Calculated properties

## AsCl₃EuSr₂ in P4/mmm
HSE06 results
calculated Eg: 1.86 eV